DFT results

Formula, Symmetry, Method, Average Bader charge of Mo [e], Average Bader charge of Mn [e], Average Bader charge of P [e]
MoMn2P12, C2/c, DFT (r2SCAN), 0.98, 0.53, -0.17